{"formula": "hafnium zirconium silicide Hf3Zr4Si", "sg": "Pmm2, #25", "xc": "DFT (LDA)", "remark": "doubtful: it includes the strain energy of another functional's geometry", "formation energy [eV per atom]": -0.08}
{"formula": "yttrium lutetium aluminum oxide YLuAl2O6", "sg": "R3, #146", "xc": "SCAN", "calculated band gap [eV]": 5.96}
{"formula": "calcite-type BInO3", "sg": "R-3c, #167", "case": "(0001)-plane biaxial strain: -0.5%", "xc": "DFT-PBEsol", "remark": "without LO-TO splitting", "highest Γ-point phonon frequency [cm^-1]": 1229}
{"formula": "lanthanum yttrium lutetium oxide La2Y2Lu2O9", "sg": "P3m1, #156", "case": "[0001] axis strained uniaxially by -2.4%", "xc": "MACE-MPA-0 (machine-learned potential)", "total energy per atom referenced to zero strain [meV/atom]": 2.952, "uniaxial stress (tension positive) [GPa]": -2.714}